r2SCAN, with PBEsol+U's ε∞ gives Ca3Mo2O7 (Cmc2_1) a wavenumber of the highest vibrational mode at the Brillouin zone center with TO–LO splitting of 753 cm^-1.

r2SCAN+U, with HSE06's ε∞ gives NiGe(BO3)2 (R-3) a wavenumber of the highest vibrational mode at the Brillouin zone center with TO–LO splitting of 1425 cm^-1.